Formula	System	Method	Remark	Defect charge state in electronic equilibrium with the electrode [e]	ΔN_Bader of the electrode due to the defect (positive for electrons gained)
an O vacancy in a stack of amorphous HfO2 between TiN(001) electrodes with 5.2 more O per nm²	6.1 Å from the electrode's outer plane at interface 1, in the amorphous HfO2, at a site bonded to 3 Hf, 8.6×10¹³ per cm²	LAK	one site in one model	2	0.70